Calculated properties

hexagonal MoS2 (0001) grown on cubic ZrOS (110) by r2SCAN+rVV10 → work of separation 0.285 J m-2, shortest interatomic distance across the interface 3.06 Å, interface dipole Δ -0.155 eV
orthorhombic ZrGe2 (010) deposited on cubic PbS (100) by r2SCAN+rVV10 with HSE06 band edges (remark: this method failed a lab check: a barrier's change between two metals on one substrate) → p-type SBH 0.508 eV